DFT results

Crystal, Case, Functional, Remark, Result
adsorbate-free Cu(100), "reaction MoCl5 → MoCl4* + Cl* (dissociative adsorption), 1.01 nm² cell", r2SCAN+rVV10, the saddle may be that of another motion, zero-point correction to the activation barrier (from the adsorbed state) -0.02 eV; zero-point correction to the transition-state energy (relative to the separated reactants) -0.01 eV
Ge(100)-2×1 with both atoms of every dimer capped by a single H, "reaction Ge-H* + AlMe2(OiPr) → Ge-Me* + AlHMe(OiPr) (ligand's swap with surface hydrogen), 1.28 nm² cell", r2SCAN+rVV10, -, zero-point correction to the activation barrier (from the adsorbed state) 0.01 eV; zero-point correction to the transition-state energy (relative to the separated reactants) 0.03 eV; zero-point correction to the adsorption energy before reaction 0.01 eV; zero-point correction to the reaction energy (from the separated reactants to the separated products) 0.01 eV